Calculated properties

According to HSE06 on r²SCAN geometries, an O atom (bonded to 2 Ga; 3.48 Å from the defect) at interstitial H (charge -1; as H on metal; nearest metals Zn at 1.6 Å, Zn at 1.7 Å, In at 3.2 Å, In at 3.4 Å and Zn at 3.4 Å) in low-density amorphous structure of InGaZnO4 at 5.53 grams per cubic centimetre (remark: such values missed their lab check; a learned potential made the glass; usually not the lowest form at this charge) has a C_Q(¹⁷O) of 5.07 MHz.
At the r²SCAN+rVV10 level, GaMe3 adsorbed on Co(0001), with a full layer of H in fcc hollows (associative (non-dissociative) adsorption at 1.19 nm⁻²) shows a total Bader charge summed over the adsorbate atoms, net of nuclear charge of -0.03 e, a ΔΦ of 0.05 eV and an absolute net spin population of the adsorbate from Hirshfeld analysis of 0.00 Bohr magnetons.
At the CCSD(T)//ωB97X-D3(BJ) level, the gas-phase dissociative ionization e⁻ + SnEt → Sn⁺ + C2H5 + 2 e⁻ (remark: not checked against measurements) shows a thermochemical reaction threshold ΔE(0 K) of 9.17 eV.
At the vdW-DF2 level, atomic Cl adsorbed on W(110), with half a layer of O in threefold hollows (2×1) (coverage of 0.88 × 10¹⁴ cm⁻²) (remark: not checked against measurements) shows an adsorption energy E_ads (negative = exothermic) of -3.20 eV and an adsorption energy per half Cl2 molecule consumed, free Cl2 as reference of -2.07 eV.
According to r²SCAN+rVV10, the etch reaction SrF2(s) + pyridine(g) → SrF2(py)(g) (py = pyridine) of solid SrF2 in Fm-3m has a net reaction energy per atom removed of 3.68 eV.
According to LAK on r²SCAN geometries, an O atom (bonded to 2 In and 1 Ga; to 3 In and 1 Ga without the defect; 2.03 Å from the defect) at an O vacancy (charge +2; the missing O was bonded to 2 In and 1 Ga; nearest metals Ga at 1.9 Å, In at 2.2 Å, In at 2.2 Å, In at 3.4 Å and In at 3.8 Å) in amorphous In-Ga-Zn oxide (In:Ga:Zn = 3:1:1) (remark: such values missed their lab check; a learned potential made the glass; includes a lasting rearrangement of the glass) has a C_Q(¹⁷O) of 4.16 MHz.
According to B3LYP-D4/C-PCM with no outer waters, the aqueous species NbO(O2)(OH)3(H2O)²⁻ (distorted pentagonal bipyramidal, singlet, ligand bound by 2 O; ligand, in any protonation state: peroxide) has a max. harmonic vib. freq. of 3840 1/cm.
At the LAK + a wind-force scattering model level, the vacancy-mediated Si self-diffusion jump in TiSi2 in No. 70 (hop distance 2.79 Å, Δx, Δy, Δz = 0.5, -0.18, 0 (fractional), lattice parameters ordered a < b < c) (remark: the same calculation in r2SCAN missed its lab check; its sign is often wrong in transition metals) shows a wind effective valence times resistivity, K, with the current parallel to the atomic jump (negative sign for a wind force along the electron flow) of -274 uOhm cm.